Compound; Space group; Case; Functional; Result
InAlAsSb; Pmm2, No. 25; -1.2% strain applied along the [010] axis; HSE06; calculated lowest direct bandgap 0.820 eV
InFeF6; P-1, No. 2; -0.5% strain applied along the [11-20] axis; PBEsol0; highest spin moment of any atom 4.267 μ_B